[vdW-DF-cx] GaAlPAs (space group Pmm2), neutral arsenic-on-aluminum antisite defect (As_{Al}) (site 3 of 3), 24-atom simulation cell, with respect to the elemental phases (remark: doubtful: it includes the strain energy of another functional's geometry): formation energy = 2.71 eV
[DFT-LDA] CdHgZn2S4 (space group Pm): hole mass (harmonic mean over directions) = 0.228 m_e
[HSEsol] HfSnS4 (space group P2/m): calculated smallest direct gap = 1.548 eV
[PBE+D3(BJ)] Fe2AsCl (space group P4mm): density of states within about 0.2 eV of the Fermi level = 0.474 states/eV per atom, mean Fermi velocity = 3.060 10⁵ m/s, spin polarisation near the Fermi level = 22.97 %, largest spin moment on one atom = 2.287 μB
[rev-vdW-DF2] PdSeO3 (palladium selenite) (space group P21/m), sheet, 1L: cleavage energy = 0.40 J/m²
[DFT (PBE)] PdNiGeSi (space group Pmn21) (remark: doubtful: it includes the strain energy of another functional's geometry): formation energy = -0.40 eV per atom
[r²SCAN+rVV10] TiS2 (titanium disulfide) (space group P-3m1): density of states within about 0.4 eV of the Fermi level = 0.158 states/eV per atom
[WC] BaSr2Si6N2O12 (space group P-3) (remark: doubtful: it includes the strain energy of another functional's geometry): formation energy = -2.77 eV per atom
[DFT (PBEsol)] Ca2Cl3Br (space group P-6m2), (11-20)-oriented surface, 9.4 Å slab: ionization potential = 6.15 eV
[PBE+D3(BJ)] BeCdSn2P4 (space group I-4) (remark: doubtful): mean electron effective mass = 0.09 electron masses
[DFT-LDA] MgBi2O6 (space group P42/mnm), (100)-oriented surface, 4.9 Å slab: electron affinity = 7.30 eV
[GFN1-xTB (tight binding)] Si2CGe (space group P3m1), +2% biaxial strain in the (0001) plane, indexed on the ordered cell: density of states within about 0.4 eV of the Fermi level = 0.211 states/eV per atom